Calculated properties

With DFT-PBE, we obtain for TaW2Si6 (space group C222, orthorhombic) a heat of formation of -0.33 eV per atom.